Computed values

tetragonal Ca1 Mg1 Te2 (I-42d, no. 122)
functional: HSE06
formation energy: -1.30 eV atom⁻¹

BaAcSiO3N (P21/c), (103) surface
functional: r²SCAN
surface energy per unit area: 1.12 J m⁻²

monoclinic Ga2 La1 Nd1 O6 (P21/m, no. 11)
functional: r²SCAN
formation energy: -2.94 eV atom⁻¹

hexagonal B2 Cs1 Na2 Pd6 Sr1 (P6/mmm, no. 191)
functional: r²SCAN
magnetization M: 0.00 Bohr magnetons per atom

Ba4Mn4(P2NO6)(P2O7)3 (P1)
functional: r2SCAN+U
calculated E_g: 1.41 eV

monoclinic Co3 Sc2 Si5 (C2/c, no. 15)
functional: r²SCAN
formation energy: -0.68 eV atom⁻¹

trigonal Hf5 N8 Rb1 Sc2 (P-3m1, no. 164)
functional: r²SCAN
compression modulus: 189 GPa

(11-20)-oriented trigonal Al5 Ga1 P6 surface (P31m, no. 157)
functional: r2SCAN+rVV10
surface energy per unit area: 1.02 J m⁻²

orthorhombic Bi2 Ga1 Mn2 Rh4 (Cmcm, no. 63)
functional: r²SCAN
remark: the magnetic order is undecided
magnetic energy difference ΔE = E_other − E_FM (lowest-energy other order): 2 meV per magnetic atom

tetragonal B5 Ca10 N15 Na1 Sr4 (P4/m, no. 83)
functional: r²SCAN
formation energy: -1.11 eV atom⁻¹

rhombohedral Ga1 O1 Th1 (R-3m, no. 166)
functional: PBEsol
shear modulus G: 52 GPa
elastic modulus (E): 135 GPa

triclinic Ca1 Cl10 O2 U2 (P-1, no. 2)
functional: r2SCAN+rVV10
formation energy: -2.22 eV atom⁻¹

monoclinic Cs1 Re1 Te3 W2 (P21/m, no. 11)
functional: r2SCAN+rVV10
D_calc: 8.79 g/cm³
decomposition energy ΔE_d (compound minus competing phases): 73 meV atom⁻¹
crystal binding energy relative to isolated atoms: 5.06 eV atom⁻¹
DOS at E_F: 0.41 per eV per atom

Ir2Si (P4/nmm), (211) surface
functional: r²SCAN
surface energy per unit area: 1.67 J m⁻²

Mg2Ti3O8 (P4332), (110) surface
functional: r²SCAN
E_vac − E_VBM: 8.31 eV

Hg2Nb2O7 (Fd-3m)
functional: HSE06
calculated E_g: 2.05 eV
experimental value: band gap 1.8 eV

orthorhombic Co2 In1 Sn1 W4 (Cmcm, no. 63)
functional: r²SCAN
shear modulus G: 94 GPa
elastic modulus (E): 239 GPa

orthorhombic iron(II) nitrate (Fe(NO3)2) (Pbca, no. 61)
functional: r2SCAN+U+rVV10
formation energy: -0.65 eV atom⁻¹

tetragonal B1 Br1 H4 Na2 (I41/a, no. 88)
functional: r2SCAN+rVV10
compression modulus: 24 GPa

Ba3GeTe5 (I4/mcm)
functional: HSE06
calculated smallest direct gap: 0.39 eV
calculated energy gap including spin-orbit interaction: 0.39 eV

Ni2Pd3Pt5 (P4/mmm), (102) surface
functional: r²SCAN
surface energy per unit area: 1.90 J m⁻²

LuHf2Pt3Sn2Bi (C2221)
functional: r²SCAN
compression modulus: 132 GPa

monoclinic Ir15 Mo5 Os4 (C2/m, no. 12)
functional: r²SCAN
shear modulus G: 218 GPa
elastic modulus (E): 548 GPa

Rh5Zn2In5 (Pmn21)
functional: r2SCAN+rVV10
D_calc: 10.46 g/cm³
decomposition energy ΔE_d (compound minus competing phases): 83 meV atom⁻¹
crystal binding energy relative to isolated atoms: 4.19 eV atom⁻¹
DOS at E_F: 0.36 per eV per atom